{"formula": "monoclinic Fe₈Si", "sg": "C2/m", "xc": "r2SCAN", "incompressibility [GPa]": 183}
{"formula": "SrSn3O4", "sg": "P-62c", "xc": "HSEsol", "magnetic moment [μ_B/atom]": 0.0}
{"formula": "orthorhombic Ru₅CuAl₆", "sg": "Immm", "xc": "r2SCAN", "E_form [eV/atom]": -0.7}
{"formula": "hexagonal Ba₂CrTaO₆", "sg": "P6₃/mmc", "xc": "r2SCAN", "crystallographic density D_x [g cm⁻³]": 7.45, "formation energy with respect to competing phases [meV atom⁻¹]": -71, "cohesive energy (E_coh) [eV/atom]": 6.38}
{"formula": "monoclinic Sr₂PtZnGa₂", "sg": "Cm", "case": "nonmagnetic calculation", "xc": "r2SCAN", "crystallographic density D_x [g cm⁻³]": 6.73, "cohesive energy (E_coh) [eV/atom]": 3.36, "density of states at the Fermi level [per eV per atom]": 0.597}
{"formula": "cubic Ce₃Ga", "sg": "Pm3̄m", "xc": "r2SCAN", "crystallographic density D_x [g cm⁻³]": 7.84, "formation energy with respect to competing phases [meV atom⁻¹]": 3, "cohesive energy (E_coh) [eV/atom]": 4.02, "density of states at the Fermi level [per eV per atom]": 1.59}
{"formula": "tetragonal SnMoO₄", "sg": "I4₁md", "xc": "HSEsol", "static dielectric constant κ": 19}
{"formula": "monoclinic GaTe", "sg": "C2/m", "xc": "G0W0 from HSE06 with spin-orbit coupling", "E_inv (G0W0, negative for inverted bands) [eV]": 2.03, "classification margin from one-shot GW [eV]": 2.03}